Simulation summary

AgCuIn [P-6m2]
functional: PET-MAD-S 1.6 (machine-learned potential)
formation energy: 0.09 eV/atom

Sb2O3 [Pmmn]
functional: MACE-MPA-0 (machine-learned potential)
remark: doubtful: it includes the strain energy of another functional's geometry
formation energy: -1.32 eV/atom
experimental value: Sb2O3 (phase not stated): formation enthalpy -708.8 kJ/mol (298 K)

monoclinic HfSnPt$_{2}$S$_{8}$ [#10]
functional: DFT-LDA
remark: doubtful: it includes the strain energy of another functional's geometry
formation energy: -0.77 eV/atom

rhombohedral Sc$_{2}$SbSe [#166]
functional: GGA-PBEsol
formation energy: -1.33 eV/atom

tetragonal Sc$_{5}$RhPt$_{4}$ [#123]
functional: HSE
remark: doubtful: it includes the strain energy of another functional's geometry
formation energy: -1.35 eV/atom

Co2Ga2Sn [P-3m1]
functional: GGA-PBEsol
formation energy: -0.20 eV/atom

orthorhombic HfRhPb [#62]
functional: vdW-DF2
remark: doubtful: it includes the strain energy of another functional's geometry
formation energy: -0.09 eV/atom

tetragonal Sc$_{5}$Co$_{4}$Ge [#123]
functional: DFT-LDA
remark: doubtful
formation energy: -0.48 eV/atom

cubic SrSnS$_{3}$ [#221]
functional: SCAN
remark: doubtful: it includes the strain energy of another functional's geometry
formation energy: -0.99 eV/atom

Ge6SSe2Te3 [C2/m]
functional: GGA-PBEsol
formation energy: -0.15 eV/atom

Li2CuAsS4 [Pc]
functional: GGA-PBEsol
formation energy: -0.63 eV/atom

orthorhombic ScFeC$_{2}$ [#38]
functional: WC
remark: doubtful: it includes the strain energy of another functional's geometry
formation energy: -0.35 eV/atom

CdZn2O3 [P3m1]
functional: GGA-PBEsol
formation energy: -1.29 eV/atom

triclinic ZnIn$_{3}$AsSe$_{4}$ [#1]
functional: PET-MAD-S 1.6+D3(BJ) (machine-learned potential)
formation energy: -0.66 eV/atom

Mo4SeTe7 [P3m1]
functional: vdW-DF2
formation energy: -0.14 eV/atom

tetragonal Ba$_{2}$Cu$_{2}$CoO$_{2}$Se$_{2}$ [#139]
functional: r²SCAN
remark: doubtful
formation energy: -1.49 eV/atom

rhombohedral AuSbO$_{2}$ [#166]
functional: SevenNet-l3i5 (machine-learned potential)
formation energy: -0.19 eV/atom

Ti3Au3Zn3Al2Ga [P-1], P-1 order with 56% unlike pairs
functional: r²SCAN
formation energy: -0.40 eV/atom

ScTi2As [Cmcm]
functional: r²SCAN
formation energy: -0.76 eV/atom

Mn2Co4AlGe [P4/mmm]
functional: PET-OMat-S (machine-learned potential)
formation energy: -0.33 eV/atom

Ni8AgSn3 [P-6m2]
functional: PET-OMat-S (machine-learned potential)
formation energy: -0.04 eV/atom

monoclinic CrWP$_{8}$ [#5]
functional: DFT-LDA
remark: doubtful: it includes the strain energy of another functional's geometry
formation energy: -0.34 eV/atom

PbMn4Se2Te3 [I-4m2]
functional: AM05
remark: doubtful: it includes the strain energy of another functional's geometry
formation energy: 0.11 eV/atom

Fe4Co3NiB4 [Amm2]
functional: GGA-PBEsol
formation energy: -0.34 eV/atom

orthorhombic ErSBr [#59]
functional: rVV10
formation energy: -2.18 eV/atom

Cu2Co8In5Ga [I4/mmm]
functional: mBEEF
remark: doubtful: it includes the strain energy of another functional's geometry
formation energy: 0.12 eV/atom

TaRuNiPt [Pmmm]
functional: SevenNet-0 (machine-learned potential)
formation energy: -0.45 eV/atom

orthorhombic CsPrCdSe$_{3}$ [#63]
functional: PET-OMat-S (machine-learned potential)
formation energy: -1.37 eV/atom

tetragonal CdCoC$_{4}$N$_{4}$Se$_{4}$ [#82]
functional: r²SCAN
remark: doubtful: it includes the strain energy of another functional's geometry
formation energy: 0.13 eV/atom

monoclinic KRuO$_{3}$ [#14]
functional: optPBE-vdW
remark: doubtful: it includes the strain energy of another functional's geometry
formation energy: -1.39 eV/atom

tetragonal La$_{2}$YAlO$_{6}$ [#87]
functional: N12
remark: doubtful: it includes the strain energy of another functional's geometry
formation energy: -3.30 eV/atom

orthorhombic ordered Sc$_{2}$CS$_{0.5}$Te$_{0.25}$Se$_{0.25}$ [#44]
functional: r²SCAN
formation energy: -1.41 eV/atom